Compound & Case & Functional & Remark & Result \\
\hline
m-HfO$_2$ & Nb–vacancy defect pair ($\mathrm{Nb_{Hf}}$–$\mathrm{V_{O}}$), charge -1, spin 1, on the O site with 4 Hf at a mean 2.20 Å, about C1 symmetry, nucleus: Hf with 6 O at 2.00 to 2.27 Å, 3.28 Å from the atom with the most spin & PBEsol on HSE06 geometries & - & spin density integrated over the atom's Voronoi cell 0.012 electrons \\
densified a-SiO$_2$ & reaction Si-O + HCl → Si-Cl + H-O of one molecule with one Si-O bond, at one 1.65 Å bond picked for a low transition state, with the attacked Si bonded to 4 O, and the leaving O to 2 Si at an angle of 116° to the bond, before the molecule comes & r²SCAN+rVV10 & the glass is a bond-switching model & QTAIM charge of the attacked Si center 3.26 e; net Bader charge on the departing O -1.62 e \\